Simulation summary

According to r²SCAN, Ca₄IrZn (C2/c, no. 15) has a free-carrier plasma frequency of 2.63 eV, a root-mean-square Fermi velocity of 3.73 ×10⁵ m/s, a bulk resistivity × electron mean free path of 28.1 ×10⁻¹⁶ Ω m², a smallest principal plasma frequency of 2.27 eV, a largest principal value of ωp of 3.22 eV and a resistivity scaling figure of merit ρλ for the best axis of 20.0 ×10⁻¹⁶ Ω m².

According to r²SCAN, Li₅RuO₆ (C2/m, no. 12) has a free-carrier plasma frequency of 1.09 eV, a root-mean-square Fermi velocity of 1.14 ×10⁵ m/s, a bulk resistivity × electron mean free path of 52.2 ×10⁻¹⁶ Ω m², a smallest principal plasma frequency of 0.99 eV, a largest principal value of ωp of 1.14 eV and a resistivity scaling figure of merit ρλ for the best axis of 48.8 ×10⁻¹⁶ Ω m².

At the r²SCAN level, Sc₂Pd₂Au (P4/mbm, no. 127) shows a free-carrier plasma frequency of 3.99 eV, a root-mean-square Fermi velocity of 3.91 ×10⁵ m/s, a bulk resistivity × electron mean free path of 14.2 ×10⁻¹⁶ Ω m², a smallest principal plasma frequency of 3.94 eV, a largest principal value of ωp of 4.09 eV and a resistivity scaling figure of merit ρλ for the best axis of 13.9 ×10⁻¹⁶ Ω m².

At the r2SCAN+rVV10 level, ScSnSe₃ (Cmc2₁, no. 36) shows a free-carrier plasma frequency of 2.49 eV, a root-mean-square Fermi velocity of 5.84 ×10⁵ m/s, a bulk resistivity × electron mean free path of 46.9 ×10⁻¹⁶ Ω m², a smallest principal plasma frequency of 0.45 eV, a largest principal value of ωp of 3.52 eV and a resistivity scaling figure of merit ρλ for the best axis of 24.6 ×10⁻¹⁶ Ω m².

According to r²SCAN, BaTiPt (P4/nmm, no. 129) has a free-carrier plasma frequency of 3.20 eV, a root-mean-square Fermi velocity of 2.92 ×10⁵ m/s, a bulk resistivity × electron mean free path of 14.9 ×10⁻¹⁶ Ω m², a smallest principal plasma frequency of 2.51 eV, a largest principal value of ωp of 3.50 eV and a resistivity scaling figure of merit ρλ for the best axis of 12.7 ×10⁻¹⁶ Ω m².

At the r²SCAN level, Nb5B6 (Cmmm) shows a free-carrier plasma frequency of 4.99 eV, a root-mean-square Fermi velocity of 6.20 ×10⁵ m/s, a bulk resistivity × electron mean free path of 12.8 ×10⁻¹⁶ Ω m², a smallest principal plasma frequency of 4.70 eV, a largest principal value of ωp of 5.23 eV and a resistivity scaling figure of merit ρλ for the best axis of 11.6 ×10⁻¹⁶ Ω m².

At the r²SCAN level, Th₂Pt₄BeSi₃ (P-4m2, no. 115) shows a free-carrier plasma frequency of 3.78 eV, a root-mean-square Fermi velocity of 4.22 ×10⁵ m/s, a bulk resistivity × electron mean free path of 15.3 ×10⁻¹⁶ Ω m², a smallest principal plasma frequency of 2.56 eV, a largest principal value of ωp of 4.26 eV and a resistivity scaling figure of merit ρλ for the best axis of 12.1 ×10⁻¹⁶ Ω m².

At the r²SCAN level, VInSn₄ (P4/mcc, no. 124) shows a free-carrier plasma frequency of 2.96 eV, a root-mean-square Fermi velocity of 4.40 ×10⁵ m/s, a bulk resistivity × electron mean free path of 27.4 ×10⁻¹⁶ Ω m², a smallest principal plasma frequency of 2.82 eV, a largest principal value of ωp of 3.22 eV and a resistivity scaling figure of merit ρλ for the best axis of 23.1 ×10⁻¹⁶ Ω m².

At the r²SCAN level, Nb₄GaB (P4/mcc, no. 124) shows a free-carrier plasma frequency of 3.48 eV, a root-mean-square Fermi velocity of 3.32 ×10⁵ m/s, a bulk resistivity × electron mean free path of 14.5 ×10⁻¹⁶ Ω m², a smallest principal plasma frequency of 3.03 eV, a largest principal value of ωp of 4.22 eV and a resistivity scaling figure of merit ρλ for the best axis of 10.1 ×10⁻¹⁶ Ω m².

According to r²SCAN, V₃CSb (Cmcm, no. 63) has a free-carrier plasma frequency of 2.31 eV, a root-mean-square Fermi velocity of 2.19 ×10⁵ m/s, a bulk resistivity × electron mean free path of 22.1 ×10⁻¹⁶ Ω m², a smallest principal plasma frequency of 1.19 eV, a largest principal value of ωp of 3.48 eV and a resistivity scaling figure of merit ρλ for the best axis of 10.1 ×10⁻¹⁶ Ω m².

According to r²SCAN, NiRhZn₆ (Fmmm, no. 69) has a free-carrier plasma frequency of 5.99 eV, a root-mean-square Fermi velocity of 7.37 ×10⁵ m/s, a bulk resistivity × electron mean free path of 10.7 ×10⁻¹⁶ Ω m², a smallest principal plasma frequency of 5.41 eV, a largest principal value of ωp of 6.28 eV and a resistivity scaling figure of merit ρλ for the best axis of 9.53 ×10⁻¹⁶ Ω m².

At the r²SCAN level, Fe5Co3 (Immm) shows a free-carrier plasma frequency of 6.15 eV, a root-mean-square Fermi velocity of 7.18 ×10⁵ m/s, a bulk resistivity × electron mean free path of 11.8 ×10⁻¹⁶ Ω m², a smallest principal plasma frequency of 5.98 eV, a largest principal value of ωp of 6.34 eV and a resistivity scaling figure of merit ρλ for the best axis of 10.9 ×10⁻¹⁶ Ω m².

At the r²SCAN level, Na₃Pu₃SnS₈ (R-3m, no. 166) shows a free-carrier plasma frequency of 0.79 eV, a root-mean-square Fermi velocity of 1.30 ×10⁵ m/s, a bulk resistivity × electron mean free path of 228 ×10⁻¹⁶ Ω m², a smallest principal plasma frequency of 0.30 eV, a largest principal value of ωp of 0.94 eV and a resistivity scaling figure of merit ρλ for the best axis of 165 ×10⁻¹⁶ Ω m².

According to r²SCAN, LaY2GaC (P4/mmm) has a free-carrier plasma frequency of 1.08 eV, a root-mean-square Fermi velocity of 2.17 ×10⁵ m/s, a bulk resistivity × electron mean free path of 100 ×10⁻¹⁶ Ω m², a smallest principal plasma frequency of 0.99 eV, a largest principal value of ωp of 1.24 eV and a resistivity scaling figure of merit ρλ for the best axis of 78.4 ×10⁻¹⁶ Ω m².

According to r²SCAN, Ba₂RhPd₃Sn₄ (P-4m2, no. 115) has a free-carrier plasma frequency of 4.22 eV, a root-mean-square Fermi velocity of 5.35 ×10⁵ m/s, a bulk resistivity × electron mean free path of 15.6 ×10⁻¹⁶ Ω m², a smallest principal plasma frequency of 2.70 eV, a largest principal value of ωp of 4.80 eV and a resistivity scaling figure of merit ρλ for the best axis of 12.0 ×10⁻¹⁶ Ω m².

According to r²SCAN, Fe4Co3 (R-3m) has a free-carrier plasma frequency of 6.68 eV, a root-mean-square Fermi velocity of 6.51 ×10⁵ m/s, a bulk resistivity × electron mean free path of 9.12 ×10⁻¹⁶ Ω m², a smallest principal plasma frequency of 6.53 eV, a largest principal value of ωp of 6.75 eV and a resistivity scaling figure of merit ρλ for the best axis of 8.63 ×10⁻¹⁶ Ω m².